Simulation summary

Formula & Symmetry & Case & Theory & Remark & Calculated band gap [eV] & measured \\
\hline
Sn4SO7 & R3 & applied [0001]–[1-100] shear of +4.5% & HSE06 & - & 1.5 & - \\
α-quartz GeO2 & P3121 & - & DD-r2SCANH & - & 7.5 & band gap 6.6 eV (hexagonal, quartz type) \\
TiSn3S7Se & R3m & -2% uniaxial strain along [0001] & evGW@r2SCAN & - & 1.5 & - \\
vanadium palladium telluride (VPd5Te) & P4/mmm & uniaxial strain ε = +0.75% along [001] & HSE06 & - & 0.0 & - \\
strontium calcium oxide (SrCaO2) & R-3m & (0001) plane strained biaxially by -2% & r2SCAN+D3(BJ) & - & 3.9 & - \\
magnesium silver tin selenide (MgAg2SnSe4) & I-42m & (110) plane strained biaxially by -0.75% & r2SCAN & - & 0.4 & - \\
strontium cadmium arsenide (Sr2Cd2As3) & C2/m & lattice fixed to that of Sr2Zn2As3 & r2SCAN & - & 0.5 & - \\
YCu2Sn2 intermetallic & P4/nmm & +2% biaxial strain in (001), no Poisson relaxation & HSE06 & - & 0.0 & - \\
AgO2F & C2221 & - & HSE06+D3(BJ) & doubtful & 0.3 & - \\
C6H8N2O3 & C2/c & at 6 GPa & HSE06+D3(BJ) & - & 4.3 & - \\
LaPdZn intermetallic & Pnma & uniaxial strain ε = +2% along [001] & HSE12s & - & 0.0 & - \\
uranium iron silicide (UFe4Si4) & I4/m & (001) plane strained biaxially by +1.2% & HSE06 & not the ground state & 0.0 & - \\